First-principles data

| compound | symmetry | case | theory | remark | result |
|---|---|---|---|---|---|
| HfCuInSe₃ | P2₁/m | - | PET-OMat-S (machine-learned potential) | - | cell volume per atom 24.8 Å³/atom |
| In₂BP₃(100) | I4̄m2 | 3.7 Å film | HSE06 | doubtful: it includes the strain energy of another functional's geometry | surface energy γ 0.45 J/m² |
| SnRuU | P31m | - | PBEsol | - | a 7.225 Å; c-axis length 3.957 Å |
| Mo3Co2NiSi3 | P3m1 | - | PBEsol | without LO-TO splitting | highest-frequency Γ mode without LO–TO splitting 368 cm-1 |
| GaZn₂AlNi₃ | C2/m | - | LDA (VWN) | - | density of states N(E) averaged over approximately EF ± 0.4 eV 0.479 states/eV per atom |
| Ba4MgAgSn4 | Cm | - | PBEsol | - | heat of formation -0.62 eV per atom |
| Zn₂AuTi(110) | F4̄3m | 8.8 Å film | r2SCAN | - | surface energy γ 1.32 J/m² |
| BiSc₅(100) | Cmmm | 4.5 Å film | HSEsol+SOC | - | work function φ 3.33 eV |
| Nb₆TiHf | Cmmm | - | SCAN+rVV10 | - | density of states N(E) averaged over approximately EF ± 0.4 eV 1.488 states/eV per atom |
| Sn₂NiAuPd | P3m1 | - | LDA | doubtful: it includes the strain energy of another functional's geometry | heat of formation -0.25 eV per atom |
| YK₃B₂O₆ | Pnnm | P replacing O (P_O) (site 2 of 2), 1 in 24 | DD-RSH-CAM | doubtful | theoretical largest spacing between adjacent energy levels near the Fermi level 4.217 eV |
| Hg₅BeTe₆(010) | Cm | 6.7 Å film | r2SCAN | - | ionisation energy 5.22 eV |
| gadolinium ditelluride (GdTe₂) | P4/nmm | (100) face, 11.0 Å film | PBEsol | doubtful | density of states N(E) averaged over approximately EF ± 0.2 eV 0.392 states/eV per atom; electron spin polarization in an energy window around EF 11.13 % |
| SnPd₅ | R32 | - | HSE06 | - | cell volume per atom 15.6 Å³/atom |
| NiVSi(010) | Pnma | 3.5 Å film | PBEsol+SOC | - | magnetization M 0.31 Bohr magnetons per atom |
| CuAsSe | Pnma | - | PBEsol | - | density of states N(E) averaged over approximately EF ± 0.4 eV 0.166 states/eV per atom |
| Al₅As₃Se₃ | Pm | neutral As monovacancy (V_As) (site 2 of 2), 33-atom cell, from the pure elements | r2SCAN | - | defect formation enthalpy ΔHf 4.52 eV |
| AlNaFr₂Cl₆(110) | Fm3̄m | 7.3 Å film | PBEsol | - | ionisation energy 6.53 eV |
| Mg15Sb | P-6m2 | neutral Ar interstitial, 48-atom cell | mBEEF | - | density of states N(E) averaged over approximately EF ± 0.4 eV 0.361 states/eV per atom |
| Pt₇Rh₂ | P3̄1m | Ni replacing Pt (Ni_Pt) (next to 6 Pt and 6 Rh), 1 in 21 | AM05 | doubtful: it includes the strain energy of another functional's geometry | energy of substitution 0.17 eV |
| rocksalt neptunium monophosphide | - | Hf replacing Np (Hf_Np), 1 in 16 | r2SCAN | doubtful: it includes the strain energy of another functional's geometry | energy of substitution -0.32 eV |
| ZrTa8Nb2 | - | (001) film, about 7 Å thick (on the ordered crystal's own axes) | PBEsol | - | theoretical band gap 0.00 eV |
| W₁₄TaZr | Cmmm | neutral W monovacancy (V_W) (site 2 of 6), 32-atom cell, from the pure elements | SevenNet-0 (machine-learned potential) | - | defect formation enthalpy ΔHf 2.76 eV |
| CrBO₄ | I4̄ | - | PBEsol+DMFT | - | highest long-lived on-site d-electron moment in the paramagnetic (PM) phase 0.941 μ_B; highest instantaneous on-site magnetic moment of the d electrons 1.786 μ_B; QP mass enhancement 2.799 |
| TaTi₂Ge₂(100) | P4/mbm | 6.8 Å film | HSE06 | - | work function φ 4.21 eV |
| Al₂GaIn₃As₂P₄ | Cm | - | r2SCAN | - | directionally averaged hole effective mass (harmonic mean) 0.227 mₑ; ΔH_mix relative to In₃GaAl₂As₆ (Cm) and In₃GaAl₂P₆ (Cm) 0.200 meV atom⁻¹ |
| SnInSe₃ | P3̄1m | isolated sheet, 1 layer | HSE06+D3 | - | cleaving energy 0.18 J/m² |
| NiInF₆(101̄0) | R3̄ | 5.8 Å film | r2SCAN | - | ionisation energy 9.13 eV |
| Sn₃Pt₂Sc₃(101̄0) | P6̄2m | 19.3 Å film | r2SCAN | - | density of states N(E) averaged over approximately EF ± 0.2 eV 0.459 states/eV per atom |
| CuAsO₄(110) | I4₁md | 9.0 Å film | LDA | - | conduction band minimum below the vacuum level 7.73 eV |
| Cu2CrSe4 | P-42m | - | HSE12 | - | theoretical band gap 1.11 eV |
| IrRh2Zn | I-4m2 | neutral Ir-on-Rh antisite (site 1 of 2), 32-atom cell | r2SCAN | - | density of states N(E) averaged over approximately EF ± 0.4 eV 0.730 states/eV per atom |